DFT results

We ran scalar-relativistic r2SCAN on an isolated pair of neutral Se and Pb atoms (lowest electronic state found, classical scattering by the repulsive part of the potential, Se striking Pb at rest, by laboratory energy) (remark: not checked against measurements) and found that its nuclear contribution to the stopping cross section at 138 eV is 284 eV Å², its nuclear contribution to the stopping cross section at 414 eV is 554 eV Å², its nuclear contribution to the stopping cross section at 1381 eV is 1060 eV Å² and its nuclear contribution to the stopping cross section at 4143 eV is 1730 eV Å².
When an isolated system of one neutral lithium atom and one neutral bismuth atom (pair energy minus the sum of the isolated-atom energies, lowest state found) is calculated with scalar-relativistic r2SCAN (remark: not checked against measurements; lacks spin-orbit coupling, which matters here), the interaction energy at a separation of 1.3 Å is 13.78 eV, the interaction energy at a separation of 1.4 Å is 9.727 eV, the interaction energy at a separation of 1.5 Å is 6.972 eV, the interaction energy at a separation of 1.6 Å is 4.759 eV, the interaction energy at a separation of 1.8 Å is 1.853 eV and the interaction energy at a separation of 2 Å is 0.274 eV.
When an isolated system of one neutral helium atom and one neutral neon atom (lowest state found, impact parameter b = 0, vs. E_cm) is calculated with scalar-relativistic MP2 (remark: the same calculation in r2SCAN missed its lab check on noble gases' repulsion below 80 eV), the closest-approach distance at 1000 eV is 0.139 Å and the closest-approach distance at 3000 eV is 0.0653 Å.
We ran RPBE on rescaled r2SCAN geometries on a self-supporting film (orientation (110), thickness 0.67 nm) of W in Im-3m (slab of 3 atomic layers, ordered N adlayer (7 atoms/nm²) on the top surface) (remark: this method missed its lab check on elements' work functions) and found that its mean work function φ (upper and lower surfaces) is 5.09 eV.
We ran r2SCAN-D4//PBE0-D3(BJ) on the gas-phase reaction AlMe2(NMe2) → AlHMe2 + MeN=CH2 (remark: not checked against measurements; the saddle lies below the separated products) and found that its one-step enthalpy of the transition state relative to the reactants at 298 K is 146.6 kJ mol⁻¹.
When the aqueous conversion of [Zr(H2O)8]⁴⁺ (square antiprismatic, singlet) to [Zr(H2O)9]⁴⁺ (tricapped trigonal prismatic, singlet) (balanced with H2O(l)) is calculated with PBE0-D3(BJ)/SMD//B3LYP-D4 with no outer waters (remark: not checked against measurements), the standard-state Gibbs free energy change (25 °C) is 33.4 kJ mol⁻¹.
When the gas-phase dissociative ionization e⁻ + CH2ClCH2Cl → CH2Cl⁺ + CH2Cl + 2 e⁻ (parent molecule: 1,2-dichloroethane) is calculated with ωB97M-V//ωB97X-D3(BJ), the minimum energy thermochemically required for the reaction at 0 K is 12.34 eV.
We ran ωB97M-V//ωB97X-D3(BJ) on the gas-phase reaction Si(CH3)3(OCH3) + Si(NH2)(OSiH3)3 → Si(CH3)3(NHSi(OSiH3)3) + CH3OH (second reactant: a molecular model of an amino group on oxide; surface modeled: silicon oxynitride) (remark: not checked against measurements) and found that its enthalpy of reaction at 298 K is 29.0 kJ mol⁻¹, its reaction Gibbs energy Δ_rG at 100 °C and 1 bar is 41.9 kJ mol⁻¹, its reaction Gibbs energy Δ_rG at 200 °C and 1 bar is 45.8 kJ mol⁻¹, its reaction Gibbs energy Δ_rG at 300 °C and 1 bar is 49.7 kJ mol⁻¹ and its reaction Gibbs energy Δ_rG at 400 °C and 1 bar is 53.8 kJ mol⁻¹.
When one Kr atom in low-density amorphous form of SiO₂ (diffusion bottleneck of a single cell, in an Si9O9 ring, centered 2.58 Å from the closest atom of the guest-free glass, closest contact d(Kr–O) = 2.88 Å) is calculated with PBE0-D3(BJ) on r2SCAN+rVV10 geometries (remark: not checked against measurements; the glass is a bond-switching model), the permeation barrier (highest point on the lowest-barrier path through the glass, relative to the free gas) is 0.19 eV and the migration energy E_m (deepest site to the peak of the lowest-barrier path across the glass) is 0.48 eV.
When a C atom (bonded to 2 C and O) of intact adsorbed hexafluoroacetylacetone (enol) on hydroxylated m-ZrO₂(-111) slab with 4.5 bridge-bonded OH per nm² of surface (adsorbed at an areal density of 0.75/nm²) is calculated with HSE06 ΔSCF on r2SCAN+rVV10 geometries (remark: not checked against measurements; at best metastable, as a reacted form is lower; a bond of the surface opens), the XPS chemical shift of C 1s referenced to C bound to O and 2 C in gaseous Hhfac, with bond lengths to heavy atoms of 1.23, 1.43 and 1.54 Å is -2.64 eV.
When the second transition state in the aqueous cleavage of the Si-O bond of SiH2(SiH3)-OH (a cluster model of silicon) by HF2⁻ (3 further explicit waters, etchant at 1 mol/L, associative path; at this point: Si-O breaks and 2 H transfers) is calculated with B3LYP-D4/C-PCM, the silicon–oxygen separation along the bond to the leaving group is 1.955 Å and the imaginary-mode frequency ν_i (magnitude) is 571 cm^-1.
When an In atom (bonded to 5 O; 3.10 Å from the defect) at interstitial H (charge -1; as H on metal; nearest metals Zn at 1.7 Å, In at 1.9 Å, Zn at 2.5 Å, Ga at 3.0 Å and In at 3.1 Å) in non-crystalline In–Ga–Zn oxide with [In]:[Ga]:[Zn] = 3:1:1 is calculated with LAK on r2SCAN geometries (remark: such values missed their lab check, which had only other elements; a learned potential made the glass; usually not the lowest form at this charge), the ¹¹⁵In NQCC (C_Q) is -240 MHz.
We ran ωB97M-V//PBE0-D3(BJ) on the gas-phase reaction Nb(NtBu)(NMe2)3 → Nb(NtBu)(NMe2)2 + NMe2 (remark: not checked against measurements) and found that its bond strength as the dissociation enthalpy at T = 298 K is 347.4 kJ mol⁻¹, its G(products) − G(reactants) at 298 K and 1 bar is 284 kJ mol⁻¹, its G(products) − G(reactants) at 500 K and 1 bar is 241 kJ mol⁻¹ and its G(products) − G(reactants) at 700 K and 1 bar is 198 kJ mol⁻¹.
We ran r2SCAN with semicore states on an O atom (bonded to 1 In and 2 Ga at 1.81 to 2.09 Å) in non-crystalline In–Ga–Zn oxide with [In]:[Ga]:[Zn] = 2:2:1 (pristine, quenched model 1) (remark: such values missed their lab check; a learned potential made the glass) and found that its C_Q (e²qQ/h) of ¹⁷O is 3.32 MHz.
We ran r2SCAN on an In atom (with a share of the trapped electrons; neighbours O at 2.07, 2.13, 2.18 and 2.28 Å; nearest metal Ga at 2.70 Å; 1.83 Å from the defect) at an O vacancy (charge 0; the missing O was bonded to 2 In, 1 Ga and 1 Zn; nearest metals Ga at 1.6 Å, In at 1.8 Å, Zn at 2.3 Å, In at 2.7 Å and In at 3.5 Å) in non-crystalline In–Ga–Zn oxide with [In]:[Ga]:[Zn] = 5:1:6 (remark: such values missed their lab check, which had only other elements; a learned potential made the glass) and found that its ¹¹⁵In NQCC (C_Q) is 351 MHz and its EFG asymmetry parameter η is 0.24.
When gaseous RhHCl2 is calculated with PBE0-D3(BJ) (remark: a ground state's spin is unsure), the singlet–triplet energy difference E(S) − E(T) is 19.3 kJ mol⁻¹.